Computed values

| Crystal | Space group | System | Method | Work function [eV] |
|---|---|---|---|---|
| Sc4In2O | No. 139 | (101) facet, terminated by half a layer of ScO over Sc | r2SCAN | 3.0 |
| SrSc4O6 | No. 63 | (001) facet, terminated by O over Sc | r2SCAN | 2.1 |
| Zr6Pd7Al16 | No. 225 | (110) facet, terminated by 2 Al over 2 Zr | r2SCAN | 4.1 |
| Ba4O3 | No. 215 | (100) facet, terminated by half a layer of O over 2 Ba | r²SCAN+rVV10 | 2.6 |
| Fe3Pt | No. 225 | (100) facet, terminated by half a layer of Fe over FePt | r2SCAN | 4.0 |
| Ti5NbBi2 | No. 115 | (110) facet, terminated by 2 Ti over TiNb | r2SCAN | 3.4 |
| Nb2PtGa3 | No. 194 | (0001) facet, terminated by half a layer of Ga over Nb | r2SCAN | 4.5 |
| Mo2MnB2 | No. 127 | (100) facet, terminated by half a layer of Mn over B | r2SCAN | 4.2 |
| LaNi4Sn | No. 65 | (110) facet, terminated by LaNi over Ni | r2SCAN | 3.1 |
| Ba2Nb15O32 | No. 148 | (10-11) facet, terminated by half a layer of O over NbO3 | r2SCAN | 4.7 |
| Cr5Al8 | R3m | (02-21) surface, ending in Cr over Al | r2SCAN | 4.0 |
| TiBi2 | Fddd | (111) surface, ending in Bi over 2 Bi | r2SCAN | 4.3 |
| Y5Ir2 | No. 15 | (110) facet, terminated by Y over Ir | r2SCAN | 3.0 |
| T-Mg3Mn2Al18 | - | (100) facet, terminated by 4 Al over Al | r2SCAN | 4.2 |
| LaCu | Pnma | (100) surface, ending in La over Cu | r2SCAN | 2.4 |
| SmMgPd | No. 189 | (11-20) facet, terminated by 2 Mg over 3 Pd | r2SCAN | 3.4 |